crystal, symmetry, method, result
Li2CuAs, P63/mmc, r²SCAN, "electrons per atom (filled shells, Cu 3d) 9.8; band centre from the Fermi level (filled shells, Cu 3d) -3.26 eV; electrons per atom (filled shells, As 4s) 1.6; band centre from the Fermi level (filled shells, As 4s) -11.75 eV; electrons per atom (filled shells, As 4p) 4.7; band centre from the Fermi level (filled shells, As 4p) -3.56 eV"
Pb2CdO2Br2, C2/m, r²SCAN+rVV10, hole density of states mass 1.2 m_e; effective density of valence states at 300 K 3.2e+19 per cm³; distance to the next valence band 0.69 eV
Ba3Ag2Ge4, C2/m, r²SCAN, mean Bader basin volume (Ba) 28.7 Å³; mean Bader basin volume (Ag) 27.0 Å³; mean Bader basin volume (Ge) 29.3 Å³
TiTaMo2, Fm-3m, r²SCAN, nearest neighbours (Ta–Mo) 2.76 Å; nearest neighbours (Ti–Mo) 2.76 Å
Ba2LaAg5S6, C2/m, r²SCAN, field gradient Vzz (Ba) 2.49 ×10²¹ V/m²; field gradient's asymmetry (Ba) 0.74; quadrupole coupling size (Ba) 14.2 MHz; highest NQR line (Ba) 7.73 MHz; field gradient Vzz (La) 3.59 ×10²¹ V/m²; field gradient's asymmetry (La) 0.90
YMn3Si2, C2/m, r²SCAN, formation energy -0.50 eV/atom
NiRhIr, Imm2, r²SCAN, reflectance (450 nm) 74 %; reflectance (550 nm) 77 %; reflectance (633 nm) 79 %; reflectance (650 nm) 79 %
La3NiGaS7, P63, r²SCAN, electron density of states mass 6.0 m_e; effective density of conduction states at 300 K 3.7e+20 per cm³; distance to the next conduction band of its spin 0.01 eV; hole mass 4.1 m_e; hole density of states mass 9.6 m_e; effective density of valence states at 300 K 7.4e+20 per cm³
Ti5In2Sb, I4/mmm, r²SCAN, reflectance (450 nm) 50 %; reflectance (550 nm) 53 %; reflectance (633 nm) 58 %; reflectance (650 nm) 58 %
Cs5S3, I4/m, r²SCAN+rVV10, distance to the next valence band 0.00 eV
KScCl2F2, P4/mmm, r²SCAN, distance to the next valence band 0.14 eV
LaAgF4, P4/mmm, r²SCAN, hole mass (in the ab plane) 8.7 m_e; hole mass (along c) 20 m_e
KNaSmNbO5, P4/nmm, r²SCAN, electron density of states mass 0.87 m_e; effective density of conduction states at 300 K 2e+19 per cm³; distance to the next conduction band 0.24 eV; hole mass 1.7 m_e; hole density of states mass 3.1 m_e; effective density of valence states at 300 K 1.4e+20 per cm³
Zr6NbZn, Fmmm, r²SCAN, shear modulus 29.9 GPa; Young's modulus 81.6 GPa; Poisson ratio 0.36; density 6.88 g/cm³; hydrostatic bulk modulus 99.8 GPa; universal anisotropy index 2.6
Mg3Rh4As, I4/mmm, r²SCAN, states at the Fermi level per eV per atom of its element (Rh 4d) 0.29; states at the Fermi level per eV per atom of its element (As 4s) 0.019; states at the Fermi level per eV per atom of its element (As 4p) 0.14
NaRu2(P2O7)2, P-1, r²SCAN, mean Bader basin volume (Na) 9.9 Å³; mean Bader basin volume (Ru) 11.2 Å³; mean Bader basin volume (P) 2.8 Å³; mean Bader basin volume (O) 15.1 Å³